{"compound": "Ni2PI", "space_group": "Pmn2_1", "system": "constrained to the Cr2PI lattice", "method": "GGA-PBE", "density of states within about 0.2 eV of the Fermi energy [states/eV per atom]": 0.630}
{"compound": "PbLa2ZrO6", "space_group": "P2_1/c", "method": "GGA-PBE", "hole effective mass (harmonic mean over directions) [mₑ]": 1.681}
{"compound": "Sc3AlN4", "space_group": "P2/c", "method": "GGA-PBEsol", "mean atomic volume [Å^3/atom]": 10.5}
{"compound": "Sc2GaAlN4", "space_group": "P3m1", "system": "under biaxial strain of -1% in the (0001) plane", "method": "PET-OMAD-S+D3(BJ) (machine-learned potential)", "mean atomic volume [Å^3/atom]": 12.1}